Q: What does HSE06//r²SCAN+rVV10 give for O-modified H:Si0.5Ge0.5(100)-(2×1) (1.6 O adsorbed per nm², initially one H per dimer atom) (1.23 nm² cell) (remark: a rebuilt layer, which a real surface needn't reach; one random arrangement of the alloy; r2SCAN+rVV10 missed its lab check on level shifts)?
A: The ΔE_vac vs. the unmodified surface (referenced to the potential deep in the slab) is 0.07 eV.

Q: What does ωB97M-V//ωB97X-D3(BJ) give for the gas-phase DI channel e⁻ + InF2I → 2e⁻ + InF2⁺ + I (remark: not checked against measurements)?
A: The minimum energy thermochemically required for the reaction at 0 K is 11.52 eV.

Q: What does PBE0-D3(BJ)//ωB97X-D3(BJ) give for gas-phase ScCl3⁺ production via e⁻ + ScCl3(AsH3) → ScCl3⁺ + AsH3 + 2e⁻ (remark: not checked against measurements)?
A: The minimum energy thermochemically required for the reaction at 0 K is 11.55 eV.

Q: What does r²SCAN-D4//ωB97X-D3(BJ) give for the gas-phase ion-pair formation e⁻ + FeF2(CO) → FeF2⁻ + CO⁺ + e⁻ (remark: not checked against measurements)?
A: The minimum energy thermochemically required for the reaction at 0 K is 12.92 eV.

Q: What does DFT-r2SCAN give for O_i in m-HfO2 (net spin 0 μB at charge +2 and 1 μB at charge +1) (remark: one charge would lose its carrier to a band; the host also self-traps holes; such energies were too low in their lab check)?
A: The vertical photoionization energy for hole emission from charge state +2 is 3.34 eV.

Q: What does r²SCAN+rVV10//rev-vdW-DF2 give for adsorbed CH3C(C)(CH3)NH2 on Ni(111) (remark: the same calculation in rev-vdW-DF2 missed its lab check)?
A: The energy of formation from CH4(g), NH3(g) and H2(g) is 3.01 eV.

Q: What does RPBE//rev-vdW-DF2 give for SiHF2 adsorbed on the Si-terminated (112) surface of tetragonal MoSi2 (remark: the same calculation in rev-vdW-DF2 missed its lab check; some starts fell apart, so it may be short-lived)?
A: The energy of formation from HF(g), SiH4(g) and H2(g) is -2.68 eV.

Q: What does harmonic transition-state theory on RPBE//rev-vdW-DF2 give for the reaction Ir(C2H4)(Cp)* → Ir(Cp)* + C2H4* on Si-terminated IrSi(011) (axes b < a < c)?
A: The log10(k_f/s⁻¹) at 200 °C is 5.6, the log10(k_f/s⁻¹) at 300 °C is 6.8, the log10(k_f/s⁻¹) at 400 °C is 7.6 and the 300 °C reverse rate constant per site at unit coverages, log10(k/s⁻¹) is -3.1.

Task: estimate the ωB97M-V//ωB97X-D3(BJ) result for the gas-phase dissociative electron attachment e⁻ + Al(SiMe3)Cl2 → Al(SiMe3)Cl⁻ + Cl (remark: not checked against measurements).
Answer: minimum energy thermochemically required for the reaction at 0 K 3.47 eV

Task: estimate the DFT-r2SCAN result for substitutional Al on the B site at the (111) intrinsic stacking fault in BN (F-43m) (charge 0) (remark: not checked against measurements).
Answer: E_seg at the site nearest the fault plane, negative for binding -0.324 eV and Δγ per 1% of sites (dilute random solution estimate) -11.5 mJ/m²

Q: What does DFT-r2SCAN give for a vacancy of N next to interstitial H in β-Si3N4 (P63/m) (charge +2, Cs symmetry, atom: the defect's H, with 2 Si as neighbours)?
A: The angle between two H–Si bonds at the central hydrogen atom is 136 °.

Task: estimate the HSE06 on r²SCAN geometries result for an O atom (bonded to 3 In at 2.07 to 2.10 Å) in amorphous In-Ga-Zn-O (In:Ga:Zn = 4:1:1) (defect-free, quenched sample 1) (remark: such values missed their lab check; a learned potential made the glass).
Answer: ¹⁷O quadrupole coupling constant (C_Q) 5.73 MHz

Task: estimate the r²SCAN+rVV10 result for a free-standing (112) film of 8 cation layers cut from tetragonal (P42/nmc) Hf0.5Zr0.5O2 (indexed on a 3.6 × 3.6 × 5.2 Å cell, Hf and Zr in alternate planes, with 1 HF taken up on each face per 37 Å² cell) (remark: not checked against measurements; it may have no barrier to the lower form; sensitive to the arrangement of H; only metastable).
Answer: average net cation charge from Bader analysis in cation layer 1, counted from the termination with the higher vacuum level 2.66 e, average net cation charge from Bader analysis in cation layer 2, counted from the termination with the higher vacuum level 2.65 e, average net cation charge from Bader analysis in cation layer 3, counted from the termination with the higher vacuum level 2.69 e, average net cation charge from Bader analysis in cation layer 4, counted from the termination with the higher vacuum level 2.67 e, average net cation charge from Bader analysis in cation layer 5, counted from the termination with the higher vacuum level 2.68 e and average net cation charge from Bader analysis in cation layer 6, counted from the termination with the higher vacuum level 2.69 e

Q: What does rev-vdW-DF2 give for HCOO adsorbed on the Rh(111) surface precovered with 4.0 × 10^14 CH3C/cm² (1.01 nm² cell)?
A: The shortest O-Rh distance (adsorbate O, surface Rh) is 2.12 angstrom, the d_max(O-C) within the adsorbate is 1.27 angstrom and the d(C–H) in the adsorbate is 1.11 angstrom.

Q: What does transition-state theory on optB88-vdW//r²SCAN+rVV10 give for MoF6 adsorbed on SiOCH model surface of methylated a-SiO2 (2.8 Si-CH3/nm², 1.4 OH/nm²) (1.45 nm² cell, gas at 10 Pa) (remark: not checked against measurements; one patch of a glass that a learned potential made; the slab may have a lower form)?
A: The log10 of the equilibrium fractional coverage by the intact molecule at 250 °C, ignoring reactions is -6.3.

Task: estimate the r²SCAN+rVV10 on rev-vdW-DF2 geometries result for one In atom on substrate-free monolayer 1H-TaS2 with one vacant Ta site (remark: not checked against measurements; the highest hop lies on one face, not in the crossing; noisy, as this method makes the sheet falsely magnetic).
Answer: trans-sheet penetration energy barrier measured from the deepest adsorption or binding site 2.31 eV

Task: estimate the rev-vdW-DF2//r²SCAN+rVV10 result for the etch step (*Ge)2(*GeH)SiF + HF(g) + H2O(g) → (*Ge)2SiF2 + *GeH2 + H2O(g) (HF breaking the Si-Ge dimer bond, with H2O as the proton's relay; Ge in place of three of the site's Si neighbours) on Si(100)-(2×1) passivated with one H per dimer atom (two per dimer) (1.18 nm² cell) (remark: r2SCAN+rVV10 missed its lab check on barriers; a higher saddle may lie on the way; a lower path may exist; the saddle covers only a later part of the step).
Answer: forward activation barrier starting from the adsorbed reactant 0.84 eV and transition state energy with respect to the separated reactants 0.12 eV

Task: estimate the RPBE//rev-vdW-DF2 result for the reaction CH3N(CH)CH3* → CH3N(C)CH3* + H* on Ru(0001).
Answer: E_TS − E_IS, with the adsorbed reactant as initial state 0.05 eV

Task: estimate the r²SCAN+rVV10 result for Al-doped rutile TiO2 with 2 Al replacing Ti and 1 O vacancy per 16 formula units (lowest arrangement found, (110) film strained 50% of the way to the lattice of SnO2, space group Cm, the ideal rutile cell's axes a ≤ b) (remark: not checked against measurements; the rutile cell can't hold a distortion that may lower it; for one orientation of the dopants; undoped rutile TiO2 comes out much too soft; includes local shifts around the defects).
Answer: mean Ti polar displacement ⟨u_a⟩ 0.036 angstrom, mean polar displacement Δ_Ti along b 0.036 angstrom and average Ti polar off-centering along c 0.089 angstrom

Task: estimate the DFT-HSE06 result for an O vacancy with added N near the interface of SiO2 on Si0.5Ge0.5(001) strained to Si (0.3 Å into the Si0.5Ge0.5 from interface 1) (remark: one site in one model; not checked against measurements).
Answer: defect passivation energy with a reservoir of N2 molecules and a mid-gap Fermi level in Si0.5Ge0.5 (negative for an exothermic reaction) -1.28 eV and passivation reaction energy (negative if exothermic) from NH3, releasing 3/2 H2 (Fermi level at mid-gap of Si0.5Ge0.5) -0.17 eV

Task: estimate the ωB97X-D3(BJ) result for the reactant complex of the gas-phase protolysis TiBr4 + H2O2 → Ti(OOH)Br3 + HBr (singlet).
Answer: d(Ti–Br) for the bond broken by the reaction 2.36 angstrom, Mayer bond order (MBO) of the Ti–Br bond cleaved during the reaction 1.07, d(H–O) for the bond broken by the reaction 0.98 angstrom, Mayer bond order (MBO) of the H–O bond cleaved during the reaction 0.93, r_Ti–O (bond formed during the reaction) 2.30 angstrom and Mayer bond order of the new Ti–O bond made by the reaction 0.34

Q: What does r²SCAN ΔSCF on r²SCAN+rVV10 geometries give for an F atom (in F5Mo; bonded to Mo; one of 3 alike) of reacted MoF6 (split into F5MoO (with O from the slab, on Ti) and F (on Ti)) on OH-terminated anatase TiO2(001) (4.7 terminal OH nm⁻²) (coverage 0.78 per nm²) (remark: not checked against measurements; the real surface's full reconstruction is left out; other products may be lower)?
A: The initial-state F 1s chemical shift referenced to Mo-bonded F in the free MoF6 molecule is -0.48 eV.

Task: estimate the ωB97M-V/SMD//B3LYP-D4 result for the aqueous cleavage of the Si-O bond of Si(OH)3-OSiH3 (a cluster model of SiO2) by OH⁻ (no further explicit waters, etchant at 1 mol/L, associative path) (remark: this method missed its lab check; the change with temperature is unreliable; with so few waters the separated reactants lie too high, so the etchant seems too reactive).
Answer: ΔG‡(80 °C, largest rise from reactants or any earlier minimum) 54.0 kJ/mol and log10(k_Eyring/s⁻¹) per bond at 80 °C with 1 mol/L etchant 4.9

Task: estimate the transition-state theory on r²SCAN+rVV10 result for the etch step *Ga + *OH + HF(g) + HF(g) → *Ga-F + HF(g) + H2O(g) (HF turning OH into H2O, with a second HF as the proton's relay) on (OH + H)/GaN(10-10) (1 OH per top Ga site, 1 H per top N site) (0.99 nm² cell) (remark: not checked against measurements; a higher saddle may lie on the way; the products lie above the transition state; the saddle covers only a later part of the step).
Answer: log (base 10) of the forward rate constant in 1/s at 25 °C, with the barrier measured from the start of the path 10.2, log (base 10) of the forward rate constant in 1/s at 250 °C, with the barrier measured from the start of the path 11.0 and log (base 10) of the forward rate constant in 1/s at 600 °C, with the barrier measured from the start of the path 11.4